Relaxed structures from a DFT study of interstitial H in amorphous In-Sn oxide (In:Sn = 9:1)

They can include metastable forms and reference structures, such as a clean host or a free molecule. Learned potentials proposed many of the starting structures, and made any amorphous part.

A periodic cell (HIn54O93Sn6, charge -1), relaxed in r2SCAN:
154
Lattice="12.5471 0 0 0 12.5471 0 0 0 12.5471" pbc="T T T"
In 4.927 4.631 0.175
Sn 10.781 5.035 0.229
O 11.589 0.126 0.44
In 3.762 1.637 0.531
O 2.055 11.281 0.532
O 1.588 1.667 0.832
O 12.281 3.771 0.936
O 7.021 4.784 1.081
O 7.881 1.743 1.248
O 11.852 6.589 1.156
O 9.378 7.963 1.241
O 9.333 11.2 1.261
In 5.066 11.32 1.329
O 6.408 7.856 1.39
O 12.075 9.75 1.394
Sn 1.553 9.476 1.532
In 7.909 9.496 1.453
O 3.757 9.574 1.51
In 1.193 5.963 1.634
O 4.78 3.105 1.676
O 4.173 5.866 1.738
In 12.001 1.908 1.787
O 9.691 4.961 1.93
In 8.011 6.37 2.032
Sn 11.201 11.489 2.167
O 4.022 0.319 2.283
O 2.111 7.721 2.338
O 6.803 11.156 2.367
In 6.836 3.165 2.469
In 11.034 8.068 2.535
In 8.247 0.211 2.576
In 4.566 7.83 2.579
O 10.308 0.729 2.849
In 2.102 12.376 2.819
O 0.14 0.234 3.01
In 3.803 4.532 3.325
O 1.56 10.417 3.286
O 1.663 5.237 3.518
O 8.099 9.119 3.535
O 11.929 2.948 3.617
O 6.65 1.397 3.723
O 10.815 10.235 3.678
O 2.938 2.657 3.942
In 10.264 4.401 3.87
O 8.267 3.682 4.014
O 7.184 6.365 4.049
O 10.085 6.749 4.045
O 0.002 7.963 4.046
In 4.601 1.2 4.245
O 5.52 3.932 4.333
O 5.03 9.182 4.343
O 3.931 6.73 4.381
In 1.921 7.239 4.541
In 6.831 10.491 4.511
O 8.454 12.144 4.644
In 11.584 1.166 4.843
In 1.126 3.666 4.842
In 0.147 10.068 4.837
O 2.858 12.37 4.793
In 8.415 7.789 5.077
In 7.978 1.591 5.447
Sn 7.102 4.798 5.367
O 5.512 11.826 5.394
O 11.639 4.76 5.509
In 3.783 10.523 5.631
In 9.852 10.891 5.635
O 9.964 2.216 5.658
In 11.461 6.925 5.704
O 11.75 11.845 5.743
O 1.958 9.416 5.82
O 0.665 2.016 6.043
O 2.659 4.491 6.137
In 5.02 7.463 6.063
O 11.218 9.119 6.111
O 8.096 9.821 6.17
O 4.498 1.583 6.321
O 8.9 5.073 6.371
O 0.944 6.849 6.402
O 6.92 3.124 6.51
H 9.475 7.641 6.535
In 2.416 0.901 6.578
In 4.499 3.616 6.578
O 5.537 5.455 6.698
O 7.123 7.381 6.785
In 10.555 3.726 7.031
O 5.09 9.429 7.103
O 7.56 0.803 7.4
O 3.369 7.395 7.516
O 3.529 11.796 7.473
In 5.594 12.456 7.461
In 1.286 8.526 7.648
In 2.161 5.582 7.833
O 10.995 6.829 7.849
O 9.893 11.114 7.919
In 10.399 8.923 8.044
In 7.114 9.137 7.985
O 0.953 0.174 8.113
In 8.735 6.192 8.131
O 2.646 2.342 8.227
O 11.121 2.097 8.262
O 0.414 4.47 8.371
In 0.621 2.35 8.54
In 6.984 2.773 8.595
O 12.221 9.652 8.62
O 5.073 3.589 8.675
In 11.746 11.826 8.665
O 6.866 11.063 8.815
In 4.149 8.838 8.937
O 10.181 4.611 8.989
In 8.573 12.456 9.011
O 7.445 4.954 9.249
In 5.431 5.702 9.197
O 8.832 8.132 9.202
O 2.169 9.493 9.245
O 1.022 6.978 9.331
In 2.398 11.662 9.285
O 5.578 0.921 9.412
Sn 11.828 5.84 9.425
O 5.987 7.876 9.39
O 3.376 5.5 9.595
O 8.379 1.992 9.88
In 3.945 2.229 9.87
O 10.448 0.236 10.104
O 4.158 10.737 10.069
In 10.461 2.595 10.201
O 0.492 11.364 10.477
O 11.314 7.515 10.589
O 0.165 2.119 10.708
In 0.042 9.282 10.702
In 5.914 11.648 10.678
O 2.793 0.609 10.79
In 2.364 6.772 10.951
O 3.972 8.057 11.121
O 12.077 4.874 11.157
O 10.562 9.874 11.225
O 7.945 12.195 11.199
O 6.226 3.242 11.396
In 7.779 4.681 11.437
O 5.903 5.935 11.366
Sn 9.551 8.112 11.359
O 3.397 3.21 11.679
In 6.032 8.017 11.705
O 9.239 6.157 11.792
O 7.87 9.029 11.816
In 3.362 9.918 11.848
In 9.939 11.732 11.839
In 0.943 0.286 11.86
In 7.269 1.553 11.857
In 1.188 3.542 11.898
O 9.629 3.514 11.883
O 1.518 8.666 12.098
O 5.56 10.164 12.192
O 5.387 0.406 12.404
O 2.066 5.389 12.433

A periodic cell (HIn54O93Sn6, charge -1), relaxed in HSE06:
154
Lattice="12.5471 0 0 0 12.5471 0 0 0 12.5471" pbc="T T T"
In 4.967 4.624 0.195
Sn 10.792 5.047 0.229
O 11.583 0.104 0.425
In 3.752 1.65 0.541
O 2.048 11.27 0.517
O 1.587 1.684 0.786
O 12.25 3.734 0.91
O 7.039 4.778 1.103
O 11.869 6.567 1.185
O 7.859 1.717 1.256
O 9.338 11.185 1.255
In 5.082 11.33 1.321
O 6.382 7.874 1.414
O 9.339 7.919 1.387
O 12.079 9.734 1.396
Sn 1.546 9.48 1.513
In 7.929 9.47 1.506
O 3.756 9.592 1.504
In 1.222 5.976 1.629
O 4.794 3.097 1.66
O 4.166 5.865 1.729
In 11.999 1.892 1.78
O 9.713 4.957 1.929
In 8.016 6.352 2.052
Sn 11.208 11.475 2.151
O 4.006 0.309 2.277
O 2.11 7.734 2.322
O 6.806 11.149 2.367
In 6.849 3.153 2.485
In 8.255 0.194 2.578
In 4.552 7.851 2.577
In 11.044 8.042 2.556
O 10.319 0.703 2.834
In 2.112 12.332 2.841
O 0.159 0.227 2.963
In 3.83 4.542 3.315
O 1.544 10.397 3.275
O 1.673 5.235 3.51
O 11.931 2.937 3.61
O 8.073 9.142 3.595
O 6.645 1.389 3.74
O 10.818 10.223 3.653
O 2.972 2.689 3.935
In 10.283 4.412 3.857
O 8.302 3.666 4.022
O 7.236 6.349 4.056
O 10.111 6.735 4.097
O 0.014 7.952 4.052
In 4.597 1.21 4.244
O 5.573 3.946 4.255
O 3.926 6.755 4.37
O 5.009 9.201 4.36
In 1.919 7.226 4.528
In 6.816 10.5 4.538
O 8.45 12.142 4.639
In 11.585 1.164 4.828
In 1.154 3.651 4.827
In 0.134 10.052 4.825
O 2.875 12.375 4.796
In 8.42 7.788 5.092
Sn 7.11 4.777 5.349
O 5.508 11.825 5.424
In 7.976 1.578 5.455
O 11.634 4.737 5.516
In 9.849 10.889 5.609
O 9.964 2.162 5.69
In 11.481 6.904 5.717
In 3.779 10.525 5.653
O 11.739 11.833 5.676
O 1.938 9.449 5.833
O 0.685 1.998 6.001
In 5.012 7.458 6.065
O 11.188 9.109 6.082
O 2.659 4.481 6.159
O 8.105 9.838 6.198
O 4.483 1.604 6.31
O 8.88 5.049 6.389
O 0.961 6.859 6.395
O 6.915 3.114 6.506
In 2.409 0.902 6.583
In 4.497 3.623 6.608
O 5.548 5.437 6.626
H 9.434 7.625 6.585
O 7.089 7.406 6.772
In 10.532 3.711 7.015
O 5.069 9.431 7.118
O 7.545 0.803 7.407
O 3.374 7.399 7.508
O 3.524 11.82 7.475
In 5.584 12.478 7.466
In 1.29 8.531 7.641
In 2.174 5.598 7.836
O 11.018 6.845 7.842
O 9.912 11.127 7.918
In 10.399 8.936 8.006
In 7.084 9.149 7.969
O 0.927 0.174 8.117
In 8.745 6.187 8.117
O 2.638 2.329 8.233
O 11.136 2.141 8.277
O 0.462 4.48 8.414
In 0.624 2.356 8.565
In 6.984 2.789 8.592
O 12.216 9.641 8.614
O 5.08 3.603 8.691
In 11.744 11.813 8.706
O 6.863 11.068 8.822
In 4.144 8.832 8.946
O 10.194 4.638 8.962
In 8.567 12.458 9.002
O 8.84 8.135 9.181
O 2.178 9.504 9.212
O 7.45 4.984 9.26
In 5.447 5.712 9.262
O 1.034 6.987 9.338
In 2.389 11.658 9.273
O 5.559 0.927 9.411
Sn 11.844 5.843 9.415
O 5.98 7.886 9.402
O 3.399 5.541 9.586
O 8.374 2.002 9.861
In 3.93 2.22 9.868
O 10.427 0.233 10.107
O 4.144 10.736 10.076
In 10.448 2.608 10.194
O 0.482 11.35 10.48
O 11.31 7.516 10.564
O 0.157 2.128 10.706
In 0.026 9.274 10.697
In 5.897 11.657 10.668
O 2.762 0.602 10.754
In 2.37 6.773 10.952
O 3.968 8.062 11.136
O 12.067 4.896 11.157
Sn 9.523 8.112 11.236
O 10.538 9.866 11.202
O 7.931 12.215 11.192
O 6.268 3.266 11.412
O 5.921 5.952 11.401
In 7.804 4.703 11.451
O 3.405 3.205 11.669
In 6.021 8.034 11.745
O 9.249 6.194 11.811
In 3.361 9.924 11.85
In 9.92 11.719 11.835
In 0.94 0.28 11.851
In 7.251 1.554 11.866
In 1.174 3.534 11.904
O 9.632 3.55 11.858
O 7.886 8.979 11.865
O 1.512 8.677 12.081
O 5.557 10.179 12.182
O 5.363 0.414 12.395
O 2.036 5.388 12.416

A periodic cell (HIn54O93Sn6, charge -1), relaxed in r2SCAN:
154
Lattice="12.5471 0 0 0 12.5471 0 0 0 12.5471" pbc="T T T"
In 4.922 4.667 0.191
O 11.632 0.057 0.436
Sn 10.786 4.909 0.392
O 2.068 11.234 0.382
In 3.791 1.665 0.58
O 12.326 3.656 0.945
O 1.643 1.442 1.004
O 6.979 4.869 1.202
O 9.305 11.214 1.216
O 7.795 1.759 1.27
O 11.888 6.464 1.287
O 9.45 7.976 1.337
In 5.059 11.319 1.251
O 6.429 7.874 1.397
O 3.777 9.546 1.412
In 7.936 9.515 1.443
Sn 1.582 9.523 1.479
O 12.102 9.707 1.53
In 1.329 5.989 1.591
O 4.762 3.172 1.732
O 3.984 5.895 1.658
In 11.98 1.816 1.801
O 9.701 4.878 2.09
In 8.081 6.401 2.135
Sn 11.132 11.46 2.143
O 4.061 0.297 2.284
O 6.777 11.184 2.322
O 2.04 7.785 2.373
In 6.825 3.199 2.5
In 4.553 7.853 2.513
In 8.218 0.237 2.569
In 11.117 7.994 2.598
O 10.28 0.743 2.797
In 2.066 12.532 2.75
O 0.068 0.118 3.126
O 1.734 10.492 3.222
In 3.794 4.557 3.329
O 1.641 5.256 3.512
O 8.12 9.21 3.525
O 11.979 2.874 3.617
O 6.604 1.486 3.766
O 10.814 10.318 3.757
O 2.933 2.68 3.917
In 10.298 4.246 3.982
O 8.247 3.683 4.072
O 10.107 6.754 4.119
In 4.569 1.183 4.233
O 7.297 6.545 4.19
O 12.51 8.09 4.2
O 3.886 6.724 4.291
O 4.93 9.203 4.286
O 5.527 4.157 4.425
In 6.722 10.526 4.42
In 1.869 7.234 4.514
O 8.425 12.248 4.623
In 0.235 10.188 4.68
In 1.144 3.672 4.831
O 2.749 12.474 4.776
In 11.624 1.105 4.87
In 8.62 8.006 5.138
O 5.399 11.876 5.296
Sn 7.245 4.929 5.401
In 7.978 1.691 5.456
O 11.724 4.705 5.519
In 3.677 10.603 5.548
O 10.027 2.247 5.637
In 9.753 10.934 5.615
In 11.463 6.847 5.758
O 1.902 9.436 5.816
O 11.868 11.724 5.842
In 4.833 7.517 5.964
O 0.612 2.067 6.07
O 2.76 4.525 6.117
O 10.454 8.886 6.104
O 7.865 9.982 6.099
O 4.472 1.7 6.299
O 9.059 5.053 6.392
O 0.951 6.782 6.37
In 4.675 3.771 6.495
In 2.418 1.036 6.567
O 6.918 3.285 6.552
O 5.805 5.814 6.757
O 5.047 9.354 7.01
In 10.724 3.648 7.093
O 8.161 7.635 7.185
In 5.488 0.053 7.373
O 7.447 0.929 7.371
O 3.484 11.83 7.406
O 3.3 7.386 7.51
In 1.245 8.455 7.617
O 9.888 11.753 7.611
O 11.011 6.766 7.838
In 2.153 5.476 7.859
In 7.031 9.299 7.924
O 1.006 0.225 8.034
In 11.834 11.703 8.143
In 10.104 8.688 8.2
O 2.586 2.46 8.258
In 8.768 5.966 8.3
O 11.106 1.984 8.427
O 0.342 4.415 8.397
O 12.029 9.552 8.426
O 5.066 3.696 8.606
In 0.601 2.28 8.679
In 6.966 2.75 8.651
O 6.516 11.236 8.658
In 4.116 8.835 8.893
In 8.415 12.355 8.917
O 10.22 4.533 9.016
In 5.466 5.748 9.231
O 1.04 6.901 9.239
O 2.052 9.491 9.224
O 8.734 10.03 9.19
In 2.359 11.68 9.233
O 6.033 7.928 9.312
O 5.519 1.087 9.404
O 7.428 4.81 9.384
Sn 11.819 5.856 9.49
O 3.396 5.508 9.612
O 9.175 7.476 9.725
O 8.471 1.891 9.873
In 3.901 2.358 9.865
O 4.084 10.73 9.999
H 8.48 9.667 10.063
In 10.458 2.772 10.291
O 0.314 11.444 10.287
In 0.059 9.341 10.592
In 5.774 11.778 10.604
O 2.741 0.643 10.707
O 0.131 2.042 10.807
O 11.609 7.42 10.848
In 2.35 6.838 10.895
O 4.021 8.05 11.018
O 11.891 4.674 11.141
O 7.892 12.16 11.093
O 5.936 5.984 11.395
O 10.677 9.779 11.417
O 6.221 3.248 11.494
In 7.765 4.707 11.57
Sn 9.757 7.955 11.613
In 6.123 8.079 11.648
O 3.34 3.221 11.738
In 9.94 11.688 11.736
In 0.948 0.223 11.828
In 7.356 1.553 11.838
O 8.011 8.982 11.842
In 3.382 9.881 11.786
In 1.143 3.55 11.863
O 9.533 3.429 12.028
O 9.276 6.058 12.123
O 1.541 8.671 12.054
O 5.586 10.19 12.084
O 1.922 5.428 12.296
O 5.361 0.431 12.378

A periodic cell (HIn54O93Sn6, charge -1), relaxed in HSE06:
154
Lattice="12.5471 0 0 0 12.5471 0 0 0 12.5471" pbc="T T T"
In 4.981 4.683 0.233
Sn 10.807 4.905 0.383
O 2.08 11.209 0.374
O 11.718 0.057 0.481
In 3.795 1.688 0.622
O 12.34 3.633 0.926
O 1.682 1.402 1.033
O 7.021 4.869 1.234
O 9.33 11.231 1.185
In 5.064 11.322 1.246
O 7.768 1.732 1.268
O 11.897 6.451 1.288
O 6.432 7.89 1.413
O 9.447 7.959 1.359
O 3.776 9.543 1.422
In 7.969 9.521 1.442
Sn 1.583 9.517 1.472
In 1.323 5.983 1.593
O 12.112 9.7 1.551
O 4.785 3.185 1.738
O 4.041 5.904 1.692
In 12.035 1.798 1.803
O 9.746 4.876 2.096
Sn 11.141 11.465 2.126
In 8.111 6.398 2.162
O 4.069 0.286 2.302
O 6.787 11.188 2.305
O 2.017 7.778 2.355
In 8.253 0.221 2.55
In 6.847 3.183 2.504
In 4.576 7.877 2.526
In 11.127 7.985 2.59
O 10.302 0.746 2.775
In 2.076 12.502 2.756
O 0.083 0.11 3.152
O 1.725 10.482 3.212
In 3.816 4.581 3.341
O 1.653 5.258 3.51
O 8.107 9.22 3.524
O 12.007 2.865 3.61
O 6.599 1.504 3.789
O 10.814 10.351 3.752
O 2.968 2.716 3.922
In 10.311 4.184 3.966
O 8.25 3.697 4.073
O 10.109 6.793 4.124
In 4.569 1.181 4.245
O 7.331 6.534 4.197
O 12.505 8.104 4.197
O 3.864 6.767 4.298
O 4.928 9.224 4.287
O 5.525 4.183 4.449
In 6.715 10.531 4.408
In 1.849 7.245 4.495
O 8.433 12.26 4.609
In 0.222 10.202 4.664
In 1.173 3.665 4.825
O 2.762 12.475 4.777
In 11.64 1.102 4.868
In 8.62 8.024 5.134
O 5.399 11.869 5.306
Sn 7.243 4.927 5.407
In 7.976 1.681 5.465
O 11.697 4.701 5.509
O 10.031 2.252 5.609
In 3.678 10.601 5.554
In 9.742 10.943 5.617
In 11.454 6.846 5.749
O 1.881 9.467 5.818
O 11.851 11.725 5.839
O 0.64 2.055 6.036
In 4.805 7.498 5.986
O 2.76 4.523 6.144
O 10.444 8.899 6.107
O 7.855 9.983 6.084
O 4.46 1.7 6.302
O 9.03 5.035 6.43
O 0.938 6.801 6.353
In 4.674 3.768 6.501
In 2.413 1.018 6.577
O 6.913 3.28 6.551
O 5.805 5.814 6.742
O 5.035 9.326 7.01
In 10.691 3.667 7.085
O 8.166 7.638 7.181
In 5.483 0.053 7.371
O 7.438 0.929 7.378
O 3.477 11.831 7.404
O 3.277 7.389 7.503
In 1.232 8.459 7.606
O 9.874 11.775 7.612
O 11.013 6.761 7.829
In 2.149 5.495 7.863
In 7.018 9.293 7.909
O 0.971 0.213 8.035
In 11.812 11.685 8.143
In 10.098 8.674 8.19
O 2.568 2.427 8.261
In 8.759 5.97 8.314
O 11.107 2.034 8.403
O 0.368 4.423 8.418
O 12.013 9.55 8.432
In 6.943 2.75 8.645
O 5.053 3.697 8.618
O 6.496 11.228 8.636
In 0.592 2.281 8.683
In 4.105 8.819 8.896
In 8.399 12.348 8.936
O 10.229 4.542 9.03
O 1.038 6.902 9.243
O 2.056 9.479 9.187
O 8.716 10.011 9.156
In 2.337 11.655 9.216
In 5.464 5.74 9.273
O 6.009 7.916 9.306
O 5.491 1.087 9.394
O 7.419 4.818 9.396
Sn 11.823 5.853 9.483
O 3.398 5.54 9.604
O 9.166 7.48 9.716
O 8.429 1.917 9.87
In 3.871 2.326 9.862
H 8.482 9.659 10.032
O 4.06 10.709 9.997
In 10.42 2.725 10.273
O 0.346 11.415 10.301
In 0.029 9.339 10.605
In 5.732 11.773 10.584
O 2.718 0.615 10.665
O 0.152 2.058 10.802
O 11.587 7.427 10.813
In 2.341 6.84 10.898
O 4.013 8.043 11.03
O 7.786 12.171 11.059
O 11.937 4.724 11.157
O 5.954 5.99 11.422
O 10.66 9.769 11.443
O 6.252 3.268 11.548
In 7.797 4.704 11.575
Sn 9.746 7.956 11.596
In 9.993 11.756 11.648
O 3.326 3.19 11.732
In 6.109 8.085 11.677
In 0.974 0.217 11.824
In 7.307 1.525 11.84
In 1.144 3.579 11.838
In 3.376 9.871 11.788
O 7.998 8.949 11.86
O 9.571 3.455 12.007
O 1.532 8.671 12.043
O 9.301 6.062 12.121
O 5.554 10.19 12.082
O 1.962 5.433 12.318
O 5.301 0.431 12.374

A periodic cell (In54O93Sn6), relaxed in r2SCAN:
153
Lattice="12.5471 0 0 0 12.5471 0 0 0 12.5471" pbc="T T T"
In 4.933 4.655 0.203
O 2.081 11.231 0.336
Sn 10.833 4.856 0.43
O 11.7 0.098 0.453
In 3.802 1.665 0.605
O 12.323 3.59 0.943
O 1.676 1.481 0.957
O 9.196 11.1 1.125
O 6.992 4.86 1.222
O 7.734 1.698 1.302
O 11.912 6.427 1.3
In 5.066 11.311 1.269
O 6.402 7.844 1.445
O 9.423 7.864 1.427
Sn 1.605 9.537 1.449
O 3.803 9.541 1.377
O 12.131 9.664 1.531
O 3.922 5.879 1.642
In 1.394 6.011 1.579
In 7.904 9.402 1.642
O 4.766 3.184 1.75
In 11.952 1.755 1.799
Sn 11.068 11.419 1.963
O 9.729 4.785 2.098
In 8.125 6.3 2.246
O 4.05 0.291 2.323
O 2.06 7.811 2.382
O 6.738 11.118 2.408
In 6.811 3.17 2.508
In 4.524 7.854 2.528
In 8.185 0.164 2.563
In 11.134 7.966 2.617
O 10.237 0.661 2.728
In 2.047 0.029 2.758
O 0.049 0.085 3.124
O 1.796 10.509 3.183
In 3.784 4.565 3.358
O 1.635 5.269 3.514
O 11.977 2.836 3.608
O 8.146 9.24 3.688
O 10.802 10.327 3.663
O 6.59 1.483 3.785
O 2.916 2.679 3.912
In 10.302 4.176 4.007
O 8.218 3.727 4.065
O 10.093 6.736 4.141
In 4.556 1.18 4.242
O 7.287 6.565 4.244
O 12.506 8.085 4.208
O 3.895 6.73 4.299
O 4.925 9.204 4.323
O 5.51 4.166 4.462
In 1.874 7.245 4.529
In 6.718 10.537 4.545
In 0.243 10.205 4.562
O 8.407 12.241 4.626
In 1.136 3.671 4.823
O 2.723 12.476 4.785
In 11.641 1.07 4.862
In 8.636 7.981 5.233
O 5.364 11.886 5.319
In 7.965 1.686 5.446
Sn 7.23 4.932 5.433
O 11.725 4.7 5.53
In 3.648 10.609 5.538
O 10.021 2.266 5.57
In 9.771 10.917 5.556
In 11.462 6.85 5.782
O 1.891 9.425 5.77
O 11.92 11.68 5.787
In 4.867 7.557 5.967
O 0.605 2.067 6.063
O 2.766 4.541 6.103
O 10.454 8.896 6.129
O 7.898 10.053 6.224
O 4.463 1.702 6.3
O 9.052 5.086 6.408
O 0.951 6.787 6.381
In 4.665 3.765 6.516
In 2.413 1.037 6.559
O 6.929 3.292 6.574
O 5.812 5.844 6.792
O 5.134 9.37 7.048
In 10.694 3.643 7.072
O 7.396 0.935 7.334
O 8.172 7.685 7.273
In 5.458 0.042 7.386
O 3.468 11.813 7.404
O 3.322 7.427 7.495
O 9.968 11.972 7.458
In 1.266 8.476 7.602
In 2.186 5.508 7.847
O 11.009 6.819 7.872
O 1.007 0.236 8.02
In 7.111 9.364 8.077
In 11.87 11.666 8.051
O 2.605 2.485 8.224
In 8.803 6 8.328
In 10.087 8.758 8.26
O 11.139 2.04 8.401
O 0.405 4.433 8.435
O 12.046 9.555 8.431
O 5.079 3.723 8.62
In 0.628 2.289 8.659
In 6.965 2.753 8.674
O 6.519 11.278 8.721
In 8.438 12.362 8.775
In 4.148 8.876 8.888
O 10.248 4.569 8.986
In 5.49 5.785 9.207
O 1.071 6.928 9.227
O 2.08 9.505 9.208
In 2.35 11.69 9.233
O 8.93 10.259 9.308
O 5.495 1.13 9.367
O 7.446 4.837 9.389
O 6.068 7.965 9.381
Sn 11.87 5.853 9.476
O 3.43 5.541 9.598
O 8.59 1.882 9.747
O 9.157 7.52 9.78
In 3.886 2.389 9.856
O 4.096 10.775 10.005
In 10.545 2.857 10.26
O 0.317 11.431 10.254
In 0.078 9.346 10.595
In 5.731 11.919 10.63
O 2.695 0.693 10.659
O 0.131 2.049 10.78
O 11.668 7.369 10.85
In 2.369 6.844 10.889
O 4.027 8.07 11.017
O 11.833 4.619 11.136
O 7.847 12.313 11.053
O 5.928 5.997 11.417
O 6.33 3.202 11.488
In 9.036 10.735 11.467
In 7.737 4.766 11.562
Sn 9.836 7.829 11.65
O 10.748 9.652 11.598
O 3.388 3.245 11.748
In 6.111 8.105 11.675
In 0.916 0.207 11.811
In 7.777 1.735 11.829
In 3.414 9.908 11.772
In 1.171 3.487 11.9
O 9.469 3.306 11.997
O 1.559 8.667 12.041
O 8.072 8.911 11.986
O 9.334 5.964 12.126
O 5.668 10.206 12.061
O 1.845 5.419 12.249
O 5.239 0.366 12.417
